Calculated properties

When interstitial H near the interface of orthorhombic Hf0.5Zr0.5O2(100) on amorphous Al2O3 (1.4 Å into the amorphous Al2O3 from interface 1, bonded to 1 O at charge +1, bonded to 1 Hf + 1 Zr at charge -1) is calculated with hybrid DFT (HSE06) (remark: one site in one model; a metastable level; the H stays a proton, with its electrons on the stack's own atoms; its depth differs with its charge; this method missed its lab check), the vertical level above valence band of orthorhombic Hf0.5Zr0.5O2 (charge 0 to +1) is 4.08 eV, the relaxation energy after the vertical transition (charge 0 to +1) is 1.16 eV and the mass-weighted displacement ΔQ between the charge states (+1/0) is 4.2 amu^½ Å.